rhombohedral Rh4O3 (R-3m) | r2SCAN meta-GGA | net spin moment: 0.00 μ_B/atom